BC8 Si (+2% isotropic strain within the (001) plane) was studied in SCC-DFTB (tight binding), where its strain energy equals 9.858 meV per atom and its mean in-plane stress (negative in compression) equals 4.137 GPa.
Within PET-MAD-S 1.6 (machine-learned potential), CsKTeCl6 (F-43m) (-2% uniaxial strain along [110]) is found to have a strain energy of 0.845 meV per atom and a uniaxial stress σ (positive in tension) of -0.458 GPa.
ordered Ge0.5Si2.5N4 (R-3m) (ε_biax = +2.4% in the (0001) plane, all other strains zero) was studied in GFN1-xTB (tight binding), where its strain energy equals 18.41 meV per atom and its mean in-plane stress (negative in compression) equals 12.62 GPa.
Within SevenNet-0 (machine-learned potential), PdAu4Cu3Sn4 (C2/m) (-3.6% strain along [001], no Poisson relaxation) is found to have a strain energy of 9.184 meV per atom and a uniaxial stress σ (positive in tension) of -4.518 GPa.